vitreous Zn₂SiO₄, reaction Zn-O + HF → Zn-F + H-O of one molecule with one Zn-O bond, lowest of all such bonds tested; r2SCAN+rVV10 (remark: this method missed its lab check on reaction energies; a learned potential made the glass; the search is unsure in glasses with a metal; the attacked bond doesn't fully break); reaction energy ΔE referenced to the isolated molecule and the bare glass, negative if favorable -1.76 eV
reaction (CH3)2NNH2* → N(CH3)2* + NH2* on Mo(110) precovered with 1.1 PhMe per nm², lateral cell area: 1.75 nm²; harmonic transition-state theory on optB88-vdW//rev-vdW-DF2 (remark: the same calculation in rev-vdW-DF2 missed its lab check on clean surfaces' barriers; may be too fast, as any rise to the separated fragments isn't counted); base-10 logarithm of the forward reaction rate constant in s⁻¹ at 200 °C 11.3; base-10 logarithm of the forward reaction rate constant in s⁻¹ at 300 °C 11.7; base-10 logarithm of the forward reaction rate constant in s⁻¹ at 400 °C 12.0
AbbA BcA stacking of PtSSe (Se-Pt-S, bottom to top) on GaS, sites labeled bottom to top, uppercase for anions and lowercase for cations, strained to the same lattice parameter; r2SCAN+rVV10 (remark: not checked against measurements); highest valence-band energy minus the top-side vacuum energy, at 0.20 of the way from the Γ point to the K point -6.650 eV; layer 1 contribution to the VBM (layers counted from the bottom) 6 %; layer 2 contribution to the VBM (layers counted from the bottom) 94 %; E_CBM − E_vac(top) at 0.46 of the way from Γ to M -4.860 eV; contribution of layer 1 from the bottom to the conduction band minimum 3 %; contribution of layer 2 from the bottom to the conduction band minimum 97 %
anti-aligned MgCl₂ bilayer in the AbC AcB registry, atomic planes listed from the bottom, A/B/C for anions and a/b/c for cations; HSE06 on r2SCAN+rVV10 geometries (remark: not checked against measurements); highest valence-band energy minus the top-side vacuum energy, at 0.21 of the way from the Γ point to the K point -9.145 eV; layer 1 contribution to the VBM (layers counted from the bottom) 49 %; layer 2 contribution to the VBM (layers counted from the bottom) 51 %
zincblende gallium antimonide in F4̄3m, no. 216, Li interstitial; r2SCAN+rVV10 with HSE06 band edges + a hydrogenic model with r2SCAN's band mass (remark: an unsure finite-size correction; a lower state may be missing; spin-orbit coupling matters here, and is left out); (0/+1) CTL above the VBM 0.88 eV; donor ionization energy (0/+1) 0.00 eV
OH-functionalized amorphous InGaZnO₄ (6.9 groups/nm²), reaction O-H* + Sn(tBu)(NMe2)3 → O-Sn(tBu)(NMe2)2* + HNMe2 (first ligand exchange), lateral cell size 1.16 nm²; transition-state theory on rev-vdW-DF2//r2SCAN+rVV10 (remark: r2SCAN+rVV10 missed its lab check on barriers; a barrierless path may exist; one patch of a glass that a learned potential made); base-10 log of the elementary-step rate constant, in s⁻¹, from the adsorbed initial state at 100 °C 8.7; base-10 log of the elementary-step rate constant, in s⁻¹, from the adsorbed initial state at 200 °C 9.6; base-10 log of the elementary-step rate constant, in s⁻¹, from the adsorbed initial state at 300 °C 10.2; base-10 log of the elementary-step rate constant, in s⁻¹, from the adsorbed initial state at 400 °C 10.6
β-Si₃N₄(0001) with NH₂ at 6.0 × 10¹⁴ cm⁻² and NH at 6.0 × 10¹⁴ cm⁻², reaction N-Zr(C5H5)(NMe2)2* + NH3 + NH3 → N-Zr(C5H5)(NH2)(NMe2)* + HNMe2 + NH3 (co-reactant's ligand exchange; following N-H* + ZrCp(NMe2)3 → N-Zr(C5H5)(NMe2)2* + HNMe2; the grafted Zr is bonded to one NH of the surface), lateral cell size 1.50 nm²; transition-state theory on r2SCAN+rVV10 (remark: this method missed its lab check on barriers; the products lie above the transition state); base-10 log of the elementary-step rate constant, in s⁻¹, from the adsorbed initial state at 100 °C 3.4; base-10 log of the elementary-step rate constant, in s⁻¹, from the adsorbed initial state at 200 °C 5.1; base-10 log of the elementary-step rate constant, in s⁻¹, from the adsorbed initial state at 300 °C 6.2; base-10 log of the elementary-step rate constant, in s⁻¹, from the adsorbed initial state at 400 °C 7.0
Si0.5Ge0.5(100)-(2×1), with one H on each dimer atom, etch step (*Ge)(*Si)(*SiH)GeH + H2O(g) → (*Ge)(*SiH)GeH(OH) + *SiH (H2O breaking the Ge-Si back bond), at the Ge that starts bonded to H at 1.54, Si at 2.40, Si at 2.46 and Ge at 2.44 Å, whose 2.40 Å bond breaks, 1.22 nm² cell; HSE06-D3(BJ)//r2SCAN+rVV10 (remark: its k-points omit Γ, so the gap may be too wide; one random arrangement of the alloy); calculated thin-slab energy gap before the reaction step, taking surface states into account 2.07 eV; pre-reaction highest occupied energy level of the slab with respect to vacuum -5.26 eV; vacuum-referenced lowest unoccupied eigenvalue of the slab prior to the step -3.19 eV; calculated transition-state bandgap of the thin slab with surface states 1.78 eV; calculated band gap of the thin slab with adsorbed products, including surface states 2.16 eV
zinc-blende GaAs in F-43m, interstitial Pt, charge 0, atom: Ga with 4 As at 2.41 to 2.64 Å and 1 Pt at 2.46 Å, 2.5 Å from the defect; PBEsol ΔSCF on r2SCAN geometries (remark: such values missed their lab check, which had only other elements; one k-point can split like atoms by about 0.3 eV); binding-energy shift of the Ga 2p photoemission peak from its position in the defect-free material -0.13 eV
monoclinic HfO2 in P21/c, Sn on Hf's site next to Ta on Hf's site, net spin 1 μB at charge -2 and 2 μB at charge -3; DFT (r2SCAN) (remark: the pair isn't bound at some charges; one charge would lose its carrier to a band; such energies were too low in their lab check); vertical photoionization energy for electron emission from charge state -3 0.58 eV
the reaction Ta(CH3)3Cl2* → Ta(CH3)2Cl2* + CH3* on Si-terminated TaSi2(10-12) precovered with 17.7 Ta per nm², 1.53 nm² cell; harmonic transition-state theory on optB88-vdW//rev-vdW-DF2 (remark: the same calculation in rev-vdW-DF2 missed its lab check on clean surfaces' barriers; the layer has a lower arrangement that the search missed; the surface itself rearranges; the saddle is mainly another motion than the bond's breaking; may be too fast, as any rise to the separated fragments isn't counted); base-10 logarithm of the reactive sticking coefficient at 300 °C 0.0
surface step Co(CH₂CHCH₂)(CO)₃(ads) → Co(CH₂CHCH₂)(CO)₂(ads) + CO(ads) on Co/Si-terminated CoSi(100) with a preadsorbed CH₃ coverage of 5.1 nm⁻², lateral cell area: 1.56 nm²; RPBE//rev-vdW-DF2 (remark: the reactant is unbound in this method, so this means little); forward activation barrier from the adsorbed reactant 0.47 eV
amorphous In-Ga-Zn oxide (In:Ga:Zn = 1:4:1), Ga atom (bonded to 4 O; 3.47 Å from the defect) at interstitial H (charge -1; as a hydroxyl; nearest metals Ga at 2.4 Å, Zn at 2.4 Å, Ga at 2.5 Å, Ga at 2.5 Å and In at 2.8 Å); HSE06 on r2SCAN geometries (remark: such values missed their lab check; a learned potential made the glass; metals trap two of the electrons, and in HSE06 such forms are almost never as stable as charge +1); C_Q (e²qQ/h) of ⁷¹Ga -19.1 MHz
a single Ru adatom at a B step (with a triangular microfacet) of Pd(111); RPBE (remark: the same calculation in r2SCAN+rVV10 missed its lab check on barriers; the adatom is metastable, as it's lower once it enters or rearranges the surface; the slab's magnetism may be an artefact); terrace migration energy for hopping, upper terrace 0.098 eV; hopping activation energy along the base of the step 0.480 eV; step-descent barrier by hopping, from the upper step edge 0.554 eV; ES barrier for descent by hopping, E_saddle(step) − E_saddle(terrace) 0.624 eV; energy barrier for an adatom at the upper step edge to descend by exchange with a step-edge atom 0.007 eV; saddle-point energy for step descent by exchange relative to the terrace-diffusion saddle point 0.077 eV
AlCp adsorbed on Al-terminated NiAl(100); rev-vdW-DF2 (remark: this method missed its lab check on binding energies; an adsorbate's ring lies on the surface, and has nearly left its metal); ΔG_ads (harmonic approximation, 200 °C, 10 Pa) -1.24 eV; ΔG_ads (harmonic approximation, 300 °C, 10 Pa) -0.95 eV; ΔG_ads (harmonic approximation, 400 °C, 10 Pa) -0.67 eV
bare Rh(111), ordered monolayer of the phosphonic acid C8H19O3P (R-PO(OH)2 → RPO3* + H2, R = octyl), 4.02 molecules per nm², 1 per cell; rev-vdW-DF2; number of gauche defects in the tails 0 per cell; avg. no. of bonds to substrate 3 per molecule; average length of the bonds between the molecule's oxygen and surface rhodium 2.04 angstrom
α-cristobalite SiO₂(101) containing 4.9 Si–H bonds per nm², C atom (in C5H9O2; bonded to H, O and 2 C) of reacted acetylacetone (enol) (turned into C5H9O2 (with H from the slab, on Si)), coverage 0.61 × 10¹⁴ cm⁻²; r2SCAN on r2SCAN+rVV10 geometries (remark: other products may be lower); Bader effective charge of carbon in the ground state 0.47 e; Bader charge on core-ionised C, counting the hole's positive charge -0.62 e; number of electrons gained by the adsorbate on core-hole formation from Bader analysis, which overestimates the charge transfer 0.10
hydroxylated wurtzite ZnO(101̄0) with 3.0 terminal OH, 3.0 bridging OH and 3.0 H₂O per nm², reaction O-H* + BCl3 → O-BCl2* + HCl (first ligand exchange), lateral cell area of 1.34 nm²; r2SCAN+rVV10 (remark: other bonds change too); zero-point vibrational contribution to ΔE_ads in the pre-reaction state 0.02 eV; ZPE correction to the reaction energy, separated reactants → separated products -0.11 eV
corundum (aluminium oxide), complex of Al-site C and O-site Cl, charge +1, spin 1/2, about C1 symmetry, nucleus: C with 3 O at 1.35 to 1.41 Å, part of the defect and with the most spin; r2SCAN on HSE06 geometries (remark: in a test radical the isotropic part was over 25% off the all-electron value); isotropic HFCC for ¹³C 660 MHz; ¹³C anisotropic hyperfine parameter b (A∥ = a + 2b) 80.9 MHz
NiSi (nickel monosilicide) in Pnma, no. 62, Zr randomly substituted for Si, 3.1 defects per 100 lattice sites, i.e. 6% of the Si sublattice; DFT (PBEsol) (remark: many defects may have changed form on relaxing); rms displacement u_rms of atoms from their lattice sites 0.20 angstrom; maximum principal strain relative to the perfect crystal at equal volume, in any cell, ±2 percentage points 2.0 %
SiHCl₃ adsorbate on delta-Ni₂Si(100) indexed with b < a < c, Ni termination, precovered with CO at 5.7 nm⁻², lateral cell area: 1.05 nm²; rev-vdW-DF2 (remark: the layer rearranges into a higher form than its reference, and a lower one may exist; it may split as it lands); Bader charge on the adsorbate (net) -0.13 e; adsorption-induced work function change 0.25 eV; highest harmonic vibrational frequency of the adsorbate 1829 cm⁻¹
amorphous In-Ga-Zn oxide (In:Ga:Zn = 10:1:1), Ga atom (neighbours O at 1.80, 1.82, 1.84 and 1.94 Å; nearest metal In at 3.01 Å; 2.23 Å from the defect) at an O vacancy (charge +2; the missing O was bonded to 3 In and 1 Ga; nearest metals Ga at 2.2 Å, In at 2.3 Å, In at 2.8 Å and Ga at 3.9 Å); LAK ΔSCF on r2SCAN geometries (remark: not checked against measurements; a learned potential made the glass; includes a lasting rearrangement of the glass; without the cell's charged background, about 0.2 eV higher per unit of positive charge); Ga 2p core-level binding energy shift relative to the Ga average in the defect-free film 0.37 eV
a-InGaO (In:Ga = 2:1), O atom (bonded to 3 In; 3.66 Å from the defect) at interstitial H (charge +1; as a hydroxyl; nearest metals In at 2.6 Å, In at 2.8 Å, In at 2.8 Å, Ga at 3.3 Å and In at 3.6 Å); DFT (r2SCAN) (remark: such values missed their lab check; a learned potential made the glass; the sign means little, as η is near 1); ¹⁷O QCC (C_Q) 3.21 MHz; ηQ 0.92
A-lanthanum(III) oxide, La-site Cr, total magnetic moment 5 μB for q = -2 and 4 μB for q = -3; DFT (r2SCAN) (remark: one charge is never the lowest (negative U); the spin is unsure; it has rearranged away from the named sites); ΔQ (-2/-3) 8.24 amu^½ Å; maximum ionic displacement between the -2 and -3 charge states 0.83 angstrom
cubic boron nitride, complex of B-site C and N-site C, lowest-energy structure taken separately for each charge; hybrid DFT (HSE06) (remark: not checked against measurements); ΔE^f (q = +1, EF = Ev, hydrostatic, ΔV/V0 = -1.5%) 24 meV; ΔE^f (q = +1, EF = Ev, hydrostatic, ΔV/V0 = +1.5%) -25 meV; strain-induced change in formation energy of the defect in charge state +1 with the Fermi level at the valence band maximum, most favourable orientation, (001) biaxial strain of -2% 57 meV; strain-induced change in formation energy of the defect in charge state +1 with the Fermi level at the valence band maximum, most favourable orientation, (001) biaxial strain of +2% 58 meV; formation energy at -1% strain under [110] uniaxial stress relative to the unstrained crystal, charge state +1, energetically most favourable orientation, Fermi level at the valence band maximum 27 meV; formation energy at +1% strain under [110] uniaxial stress relative to the unstrained crystal, charge state +1, energetically most favourable orientation, Fermi level at the valence band maximum 17 meV
RhSi in Pnma, In on Rh's site, rich limits set by the pure elements or spontaneous vacancies, ignoring other compounds; PBEsol on r2SCAN geometries (remark: not checked against measurements); heat of solution of bulk indium at the Rh-rich limit 3.10 eV; heat of solution of bulk indium at the Si-rich limit 1.33 eV
tetragonal strontium titanium oxide, Ti-site Cr, total magnetic moment 0 μB for q = +2 and 1 μB for q = +1; DD-r2SCAN (remark: the same atoms are lower as another defect; depends on the cell's size; the host itself traps this carrier about as well; may include a distortion of the host itself); (+1/+2) CTL above the VBM 0.67 eV; (+1/+2) CTL below the CBM 3.08 eV
3/4-ML Cl-covered GaN(0001) (ML = one Cl per top Ga), etch step *GaCl + HF(g) → *GaCl-F + H (on 1 N) (HF splitting its H-F bond), starting geometry around one Ga atom: Ga-N bonds of 1.94, 1.95 and 1.97 Å, Ga-Cl bond of 2.17 Å, in a cell of 1.05 nm²; ωB97M-V//r2SCAN+rVV10 (remark: not checked against measurements; a barrierless path may exist; a higher saddle may lie on the way; the polar slab has an unscreened field; the saddle covers only a later part of the step); activation barrier relative to the adsorbed state 1.56 eV; transition-state energy vs. reactants at infinite separation 1.13 eV; overall barrier (largest rise from any state to a later one) 1.56 eV
gas-phase dissociative electron attachment e⁻ + RuCpH(CO) → RuCpH⁻ + CO; CCSD(T)//ωB97X-D3(BJ) (remark: not checked against measurements; some of this molecule's thresholds have a large triples correction; a ground state's spin is unsure); Eth (thermochemical, 0 K) 1.57 eV
amorphous In-Zn oxide (In:Zn = 1:2), Zn atom (neighbours O at 1.90, 1.92 and 1.96 Å; nearest metal Zn at 2.91 Å; 2.24 Å from the defect) at an O vacancy (charge +2; the missing O was bonded to 2 In and 2 Zn; nearest metals In at 2.2 Å, Zn at 2.2 Å, In at 2.3 Å, Zn at 2.8 Å and Zn at 3.4 Å); HSE06 ΔSCF on r2SCAN geometries (remark: not checked against measurements; a learned potential made the glass; without the cell's charged background, about 0.2 eV higher per unit of positive charge); Zn 2p core-level binding energy shift relative to the Zn average in the defect-free film 0.85 eV
the reaction Ir(C2H4)2(Cp)* + O* → Ir(cyclo[CCHCHCHCH])(C2H4)2* + OH* on Ir(211); RPBE//rev-vdW-DF2 (remark: an adsorbate's ring lies on the surface, and has nearly left its metal; the barrier may be too low, as DFT didn't follow the whole path; the barrier may be far too high, as the path may not begin at the reactant's lowest pose); transition-state energy relative to the separately adsorbed reactants 2.04 eV
amorphous Ga-Zn oxide (Ga:Zn = 1:1), Zn atom (bonded to 4 O; 3.28 Å from the defect) at an O vacancy (charge 0; the missing O was bonded to 2 Ga and 1 Zn; nearest metals Ga at 1.4 Å, Zn at 1.8 Å, Ga at 2.0 Å, Zn at 3.1 Å and Zn at 3.2 Å); HSE06 on r2SCAN geometries (remark: such values missed their lab check; a learned potential made the glass); nuclear quadrupole coupling constant C_Q of ⁶⁷Zn -28.5 MHz